rev-vdW-DF2 gives SnPbO2 (space group Cmc21, orthorhombic) (+1.5% biaxial strain in the (001) plane) a longest distance from Pb to its first shell of neighbours of 2.540 Å and a strain normal to the (001) plane of -1.230 %.

DFT-PBE predicts that ordered PbHf0.5Ti0.5O3 (space group Pmm2, orthorhombic) has a longest distance from Pb to its first shell of neighbours of 2.925 Å.

DFT-PBE predicts that Pb4Ti2Sb2O13 (space group Imm2, orthorhombic) (-1.5% biaxial strain in the (100) plane) has a longest distance from Pb to its first shell of neighbours of 2.844 Å and a strain normal to the (100) plane of 1.043 %.

DFT-PBEsol predicts that PbGe5 (space group P21, monoclinic) (+2% biaxial strain in the (001) plane) has a longest distance from Pb to its first shell of neighbours of 2.840 Å and a strain normal to the (001) plane of -1.879 %.

DFT-PBEsol predicts that PbGeSSe (space group Pmc21, orthorhombic) (-0.5% biaxial strain in the (010) plane) has a longest distance from Pb to its first shell of neighbours of 3.553 Å and a strain normal to the (010) plane of 0.553 %.

DFT-PBEsol predicts that orthorhombic PbF2 (-0.5% biaxial strain in the (010) plane) has a longest distance from Pb to its first shell of neighbours of 2.610 Å and a strain normal to the (010) plane of 0.433 %.

DFT-r2SCAN gives BaPbHfZrO6 (space group Pmmm, orthorhombic) (-1% uniaxial strain along [010]) a longest distance from Pb to its first shell of neighbours of 2.959 Å and a mean transverse strain of 0.278 %.

DFT-PBE gives ordered PbZr0.5Ti0.5O3 (space group Amm2, orthorhombic) (-2% uniaxial strain along [010]) a longest distance from Pb to its first shell of neighbours of 3.006 Å and a mean transverse strain of 2.002 %.

DFT-PBEsol gives SnPbSi2Ge4 (space group Fmm2, orthorhombic) (-1.5% biaxial strain in the (001) plane) a longest distance from Pb to its first shell of neighbours of 2.656 Å and a strain normal to the (001) plane of 1.302 %.

DFT-PBE gives PbSrHf2O6 (space group Pmm2, orthorhombic) a longest distance from Pb to its first shell of neighbours of 2.571 Å.

DFT-PBEsol gives Pb2Cd3S4Se (space group Imm2, orthorhombic) (+0.75% biaxial strain in the (001) plane) a longest distance from Pb to its first shell of neighbours of 2.909 Å and a strain normal to the (001) plane of -1.058 %.

DFT-PBE gives Pb5SnS4Se2 (space group C2/m, monoclinic) (+3% uniaxial strain along [010]) a longest distance from Pb to its first shell of neighbours of 3.088 Å and a mean transverse strain of -0.899 %.

DFT-PBE gives Au4PbSnP4 (space group Amm2) (-0.75% biaxial strain in the (001) plane) a longest distance from Pb to its first shell of neighbours of 3.334 Å and a strain normal to the (001) plane of 0.411 %.

DFT-PBE predicts that Ag2PbO2 (space group C2/c) (+3% biaxial strain in the (001) plane) has a longest distance from Pb to its first shell of neighbours of 2.492 Å and a strain normal to the (001) plane of -2.676 %.

rev-vdW-DF2 predicts that PbSe (space group Cmcm, orthorhombic) has a longest distance from Pb to its first shell of neighbours of 3.097 Å.

DFT-PBE predicts that Sn2PbSi5 (space group Pm, monoclinic) (+2.4% biaxial strain in the (001) plane) has a longest distance from Pb to its first shell of neighbours of 2.915 Å and a strain normal to the (001) plane of -1.072 %.

DFT-PBE gives Sr4PdPb (space group Pmn21, orthorhombic) (-2.4% uniaxial strain along [010]) a longest distance from Pb to its first shell of neighbours of 3.885 Å and a mean transverse strain of 0.735 %.

DFT-r2SCAN predicts that RbPbI2Br (space group Pmmm, orthorhombic) (at 6 GPa) has a longest distance from Pb to its first shell of neighbours of 3.102 Å and a change in volume of -20.47 %.

DFT-PBE predicts that MgPbGe2N4 (space group Cm, monoclinic) (at 7.5 GPa) has a longest distance from Pb to its first shell of neighbours of 2.374 Å and a change in volume of -7.138 %.

DFT-PBEsol predicts that BaPbSn2S4 (space group C2/m, monoclinic) (+1% biaxial strain in the (010) plane) has a longest distance from Pb to its first shell of neighbours of 2.981 Å and a strain normal to the (010) plane of -0.694 %.

DFT-PBEsol gives a sheet of ordered PbS0.5Se0.5 (-0.75% biaxial strain in its plane) (remark: doubtful) a longest distance from Pb to its first shell of neighbours of 2.986 Å.

DFT-r2SCAN gives PbZrO3 (space group Cmcm, orthorhombic) (+2.4% uniaxial strain along [100]) a longest distance from Pb to its first shell of neighbours of 2.727 Å and a mean transverse strain of -0.536 %.

DFT-PBEsol predicts that Sn3Pb3Si2 (space group Pmm2, orthorhombic) has a longest distance from Pb to its first shell of neighbours of 2.967 Å.

DFT-PBEsol gives ScPb2TaO6 (space group Pmm2, orthorhombic) (-2% biaxial strain in the (001) plane) a longest distance from Pb to its first shell of neighbours of 2.637 Å and a strain normal to the (001) plane of 1.757 %.

rev-vdW-DF2 gives Pb2SnO3 (space group P21/m) (-1.2% uniaxial strain along [100]) a longest distance from Pb to its first shell of neighbours of 2.375 Å and a mean transverse strain of 0.140 %.

DFT-PBEsol gives GePb3C3Sn (space group Pm) (-1% biaxial strain in the (100) plane) a longest distance from Pb to its first shell of neighbours of 2.578 Å and a strain normal to the (100) plane of 0.653 %.

DFT-PBEsol gives Pb3Hg2Te5 (space group C2/m, monoclinic) (+1.2% biaxial strain in the (100) plane) a longest distance from Pb to its first shell of neighbours of 3.201 Å and a strain normal to the (100) plane of -1.517 %.

DFT-PBEsol predicts that Pt10PbSnSi2 (space group Pmmm, orthorhombic) has a longest distance from Pb to its first shell of neighbours of 2.917 Å.

DFT-PBE gives BaSr3Pb4 (space group Cm) (-1% biaxial strain in the (001) plane) a longest distance from Pb to its first shell of neighbours of 3.873 Å and a strain normal to the (001) plane of 0.561 %.

DFT-PBE gives Pb2TiRuO6 (space group Pmm2) (+0.8% biaxial strain in the (001) plane) a longest distance from Pb to its first shell of neighbours of 3.098 Å and a strain normal to the (001) plane of -0.878 %.

rev-vdW-DF2 predicts that PbBr2 (space group Cmce) (+1% biaxial strain in the (001) plane) has a longest distance from Pb to its first shell of neighbours of 3.066 Å.

DFT-PBEsol gives Sn2PbSi (space group Pmm2, orthorhombic) (+2.25% uniaxial strain along [010]) a longest distance from Pb to its first shell of neighbours of 2.869 Å and a mean transverse strain of -0.669 %.